formula  symmetry  case  functional  remark  result  experimental value
Ta2AlC MAX phase  P63/mmc  -  DFT-PBEsol  -  average volume per atom 14.1 Å³ per atom  -
TaTcIrIn  P42/mmc, #131  -  PET-OMAD-S (machine-learned potential)  -  average volume per atom 16.0 Å³ per atom  -
SrCo3O4  Cmmm  -  MACE-MPA-0 (machine-learned potential)  without LO-TO splitting  highest phonon wavenumber at q = 0 (without LO–TO splitting) 426 cm⁻¹  -
FeGaO4  I41md, #109  -  DFT-PBEsol  -  electronic DOS in a window of about ±0.4 eV centered on the Fermi energy 0.337 states/eV per atom; max. atomic spin moment m_s 2.000 μB  -
LiBi4Ta3O14  C2/c, #15  -  r²SCAN+D3(BJ)  -  lowest zone-centre optic mode frequency (negative when imaginary) 47.18 cm⁻¹; average electronic part of the relative permittivity 5.516; long-wavelength refractive index n_∞ averaged over polarisation directions 2.349  -
Hf4Co2Cu  R-3m, #166  -  PBEsol+DMFT  -  largest paramagnetic-state d-shell local moment at long times 0.231 μB; max. instantaneous d moment 1.454 μB; quasiparticle mass renormalisation 1.161  -
ZrMo2S8  P-3m1, #164  -  rev-vdW-DF2  -  average volume per atom 24.9 Å³ per atom  -
Fe3CoNi2  C2/m, #12  -  DFT-PBEsol  -  lowest zone-centre optic mode frequency (negative when imaginary) 161.3 cm⁻¹  -
Sc4GaN5  I-4m2, #119  -  OFR2  -  average volume per atom 13.7 Å³ per atom  -
rock-salt InN  Fm-3m  -  DFT (LDA)  -  Poisson's ratio (Voigt–Reuss–Hill average) 0.257; polycrystalline longitudinal elastic wave velocity v_l 6.237 km/s; S-wave velocity of the polycrystalline material 3.567 km/s; Debye temperature Θ_D from the average sound velocity 509.7 K  InN (P63mc): Debye temperature = 660 K (calorimetric, fit over narrow temperature range, heat capacity Debye fit)
In4Al2Sb3As3  P-4m2  -  TASK  -  median photon energy of the optical transitions 4.456 eV  -
C10H6Br2AgI4N2  P-1, #2  lattice parameters set to C10H6Br2CuI4N2 values  optB88-vdW  doubtful: a missing or small moment may come from starting with too little spin, or none  electronic DOS in a window of about ±0.4 eV centered on the Fermi energy 0.115 states/eV per atom  -
La2Pd2AlInGa4  Pmm2, #25  -  r²SCAN+rVV10+SOC  -  electronic DOS in a window of about ±0.2 eV centered on the Fermi energy 0.432 states/eV per atom  -
LiTaO3  Pnma  -  DFT-PBEsol  -  computed smallest direct gap 2.570 eV  LiTaO3 (R3c): smallest direct gap = 4.9 eV (298 K)
CdClI  C2/m, #12  -  DFT (LDA)  -  conduction-band effective mass 0.26 m0  -
CaGaAlSe3Te  P1, #1  -  DFT-PBEsol  -  theoretical density 4.358 g/cc; mean nearest-neighbor separation 2.502 Å; lattice constant a 6.229 Å; b 6.345 Å; unit-cell parameter c 6.351 Å; Ca-site bond length averaged over the 4 nearest neighbours 3.001 Å  -
Ga2Al2NAs3  P-4m2  +2.25% biaxial strain in the (001) plane  DFT (r2SCAN)  -  lattice constant a 3.903 Å; unit-cell parameter c 10.46 Å; theoretical density 4.501 g/cc; mean nearest-neighbor separation 2.322 Å; shortest As–neighbor distance in the first coordination shell 2.423 Å; first-shell As bond distance (max.) 2.435 Å  -
BeHgCdS3  Imm2  -  hybrid DFT (HSE06)  -  computed band gap 1.94 eV  -
Nb4SiC5  R3m  on the lattice of Ge4SiC5  LAK  -  electronic DOS in a window of about ±0.2 eV centered on the Fermi energy 0.560 states/eV per atom  -
MoAu2  P6/mmm, #191  -  rMGGAC  -  computed band gap 0.00 eV  -
Zn4SSe3  P3m1, #156  -  DFT-PBEsol  -  average volume per atom 21.6 Å³ per atom  -
RaPtCl6  R-3m, #166  -  hybrid DFT (HSE06)  -  computed band gap 3.03 eV  -
anti-Ruddlesden-Popper Sr4Sb2O  I4/mmm, #139  -  DFT-PBEsol  -  theoretical density 4.855 g/cc; mean nearest-neighbor separation 2.828 Å; lattice constant a 4.937 Å; unit-cell parameter c 17.12 Å; average distance from the Sr site to its first coordination shell 2.605 Å  -
In4Al3P6As  R3m, #160  -  PET-OMat-S (machine-learned potential)  -  heat of formation -0.36 eV/atom  -